Simulation summary

## reaction of adsorbed MoNF₄ with adsorbed H to produce adsorbed MoNF₃ and HF on the Mo/N-terminated (001) surface of β-Mo₂N
harmonic transition-state theory on r²SCAN+rVV10//rev-vdW-DF2 results
remark: the same calculation in rev-vdW-DF2 missed its lab check on barriers
log10 of the forward rate constant in s⁻¹ (200 °C, per site at unit coverages): -4.2
log10 of the forward rate constant in s⁻¹ (300 °C, per site at unit coverages): -1.0
log10 of the forward rate constant in s⁻¹ (400 °C, per site at unit coverages): 1.2
log10 of the backward rate constant in s⁻¹ (300 °C, per site at unit coverages): 7.2

## the reaction CH3NCH2* → CH2NCH2* + H* on Ir(111)
harmonic transition-state theory on r²SCAN+rVV10//rev-vdW-DF2 results
remark: the same calculation in rev-vdW-DF2 missed its lab check on barriers
log10 of the forward rate constant in s⁻¹ (200 °C): 5.1
log10 of the forward rate constant in s⁻¹ (300 °C): 6.5
log10 of the forward rate constant in s⁻¹ (400 °C): 7.5
log10 of the backward rate constant in s⁻¹ (300 °C, per site at unit coverages): 5.8
log10 of the reaction probability per collision from the gas (300 °C): 0.0

## dissociation step *Ti(NH)F₄ → *TiF₄ + *NH on the (100) facet of TiN terminated by both N and Ti
harmonic transition-state theory on optB88-vdW//rev-vdW-DF2 results
remark: the same calculation in rev-vdW-DF2 missed its lab check on barriers; the barrier may be too low, as DFT didn't follow the whole path
log10 of the forward rate constant in s⁻¹ (200 °C): -10.5
log10 of the forward rate constant in s⁻¹ (300 °C): -6.4
log10 of the forward rate constant in s⁻¹ (400 °C): -3.5
log10 of the backward rate constant in s⁻¹ (300 °C, per site at unit coverages): 0.5

## reaction Al(C2H5)3* → Al(C2H5)2* + C2H5* on Al/Ni-terminated NiAl(110) precovered with 1.8 (Cp) per nm², 1.64 nm² of surface per periodic cell
harmonic transition-state theory on RPBE//rev-vdW-DF2 results
remark: only an estimate, as no saddle converged; may be too fast, as any rise to the separated fragments isn't counted; the reactant is unbound in this method, so this means little
log10 of the forward rate constant in s⁻¹ (200 °C): 12.1
log10 of the forward rate constant in s⁻¹ (300 °C): 12.2
log10 of the forward rate constant in s⁻¹ (400 °C): 12.3

## dissociation of adsorbed Si₂Cl₆ into 2 adsorbed SiCl₃ on the Si-terminated CoSi₂(111) surface
harmonic transition-state theory on rev-vdW-DF2 results
remark: this method missed its lab check on barriers; only an estimate, as no saddle converged
log10 of the forward rate constant in s⁻¹ (200 °C): -3.5
log10 of the forward rate constant in s⁻¹ (300 °C): -0.6
log10 of the forward rate constant in s⁻¹ (400 °C): 1.4
log10 of the backward rate constant in s⁻¹ (300 °C, per site at unit coverages): -15.6
log10 of the reaction probability per collision from the gas (300 °C): -13.8

## the reaction MoF2* → MoF* + F* on Mo(110) precovered with 6.2 I per nm², 1.12 nm² cell
harmonic transition-state theory on optB88-vdW//rev-vdW-DF2 results
remark: the same calculation in rev-vdW-DF2 missed its lab check on clean surfaces' barriers; the saddle has no imaginary mode on a rigid slab
log10 of the forward rate constant in s⁻¹ (200 °C): 7.9
log10 of the forward rate constant in s⁻¹ (300 °C): 8.8
log10 of the forward rate constant in s⁻¹ (400 °C): 9.4
log10 of the backward rate constant in s⁻¹ (300 °C, per site at unit coverages): 7.0

## reaction NbCp(CO)2* → Nb(CO)2* + (Cp)* on Si-terminated NbSi2(10-12)
harmonic transition-state theory on r²SCAN+rVV10//rev-vdW-DF2 results
remark: the same calculation in rev-vdW-DF2 missed its lab check on barriers; a much lower path may exist; DFT didn't follow the whole path
log10 of the forward rate constant in s⁻¹ (200 °C): -11.3
log10 of the forward rate constant in s⁻¹ (300 °C): -6.7
log10 of the forward rate constant in s⁻¹ (400 °C): -3.4
log10 of the backward rate constant in s⁻¹ (300 °C, per site at unit coverages): 0.9

## reaction Mo(N(CH3)2)4* → Mo(CH3NCH2)(N(CH3)2)3* + H* on Si-terminated tetragonal MoSi2(112) precovered with 15.7 Si per nm², 1.65 nm² of surface per periodic cell
harmonic transition-state theory on RPBE//rev-vdW-DF2 results
remark: the surface itself rearranges; the layer rearranges into a lower form than its reference; an adsorbed state may be short-lived; the barrier may be too high, as the path starts above the reactants' lowest state; the search may have missed a lower arrangement of the layer; the layer is metastable; may be too fast, as any rise to the separated fragments isn't counted
log10 of the forward rate constant in s⁻¹ (200 °C): 1.2
log10 of the forward rate constant in s⁻¹ (300 °C): 3.2
log10 of the forward rate constant in s⁻¹ (400 °C): 4.7